thermal ALD of MoSi2 on Si-terminated tetragonal MoSi2(112) from MoF5, then SiH4, then H2, doses: 10 Pa for 2 s then 100 Pa for 10 s then 100 Pa for 10 s, with 5 s purges
functional: a mean-field microkinetic model on optB88-vdW//rev-vdW-DF2 (worse than guessing on published processes)
remark: this model missed its lab check; growth from the precursor alone may be false; saturation is unsure, as dense layers rebuild the surface; unlimited, CVD-like growth from an endless supply of gas, off the film's composition; the outcome rests on a by-product's vapour pressure, which is very unsure
net Mo GPC at 200 °C: 640 atoms/nm²
net Si GPC at 200 °C: 0.010 atoms/nm²

Hf in place of one Si atom 4.4 Å below the Si-terminated tetragonal WSi2(112) surface
functional: rev-vdW-DF2
remark: this method missed its lab check on pure metals
formation energy of substitutional Hf on the Si site (referenced to the elemental solids): 1.17 eV

a free-standing (110) film of 4 cation layers cut from rutile (P42/mnm) TiO2, 2×1 cell, with 2 × (O replaced by 2 F) on each face per 38 Å² cell
functional: r²SCAN+rVV10
remark: not checked against measurements; these methods wrongly put other TiO2 phases below rutile
energy relative to the bulk rutile (P42/mnm) phase and free HF and H2O at 0 K: -112.0 meV per cation

rutile cell of 8 TiO₂ formula units with 1 Ti replaced with Pb and 2 H inserted interstitially, most stable of the configurations tested, unstressed, monoclinic Cm
functional: r²SCAN+rVV10
remark: not checked against measurements
average distance from Ti to its bonded neighbors: 1.926 Å
shortest Ti–X bond (X = any bonded atom): 1.812 Å
effective co-ordination number of titanium: 5.2
maximum displacement of titanium atoms from their ideal sites: 0.54 Å
average distance from Pb to its bonded neighbors: 2.410 Å
shortest Pb–X bond (X = any bonded atom): 2.343 Å